Simulation summary

crystal, symmetry, case, lab value, method, enthalpy of formation [eV per atom]
AsP, P2_13, -, -, PBE, 0.07
YCo2, P6/mmm, -, -, r2SCAN, -0.11
ZnIn2Te4, I-42m, -, -, r²SCAN+rVV10, -0.47
KCrO2, R3m, -, -, PBE, -1.74
ScNi4Sb, F-43m, -, -, r2SCAN, -0.34
TiCoRuGe, F-43m, -, -, r2SCAN, -0.55
ordered Mg0.8Cd0.2Te, R3m, -, -, r2SCAN, -0.96
MnF2, Fm-3m, -, "MnF2 (P42/mnm): formation enthalpy -189 kcal/mol (single crystal, 298 K)", PBE, -2.26
KBa4Bi3O, I4/mcm, -, -, r²SCAN+rVV10, -1.49
normal spinel Mg2TiO4, Fd-3m, -, formation enthalpy -2164 kJ/mol (298 K), HSE06, -3.01
Tl2S, P-3, -, Tl2S (anti-CdI2 type): formation enthalpy -97 kJ/mol, HSE06+D3, -0.35
NaSr2RhO6, P21, -, -, r2SCAN, -1.78
Ba3ZnON2, P4/mmm, -, -, r2SCAN, -1.22
Zr6TiFe14Co8, Fm-3m, -, -, r2SCAN, -0.18
ZnZrNb2N4, Pnnm, -, -, r2SCAN, -1.24
KCuFe2O4, C2/m, -, -, r2SCAN, -1.49
FeAuF6, P-1, -, -, r²SCAN+U, -1.82
CoAlSi, P4/nmm, -, -, r2SCAN, -0.40
BaSr2V2O8, R-3m, -, -, r2SCAN, -3.13
Ba2Ag3P2I, R-3m, -, -, PBE, -0.74
TcN, P6_3mc, ISPIN = 1, -, r2SCAN, 0.00
Ra2NdBiO6, I4/m, -, -, r2SCAN, -2.54
Cr2SbAsO6, R3, -, -, r²SCAN+rVV10, -1.93
CsHfO2F, Pmma, -, -, r²SCAN+rVV10, -3.35